crystal  symmetry  system  theory  result
GeCr₂VSe₄S₂  P1, No. 1  -  BEEF-vdW  D(E) averaged from about 0.4 eV below to about 0.4 eV above E_F 0.424 states/eV per atom; spin polarization near the Fermi level 63.12 %; highest spin moment of any atom 2.859 μ_B
WC-type NbN  -  Co on the Nb site, 1 in 18  HSE06  substitution energy E_sub 4.38 eV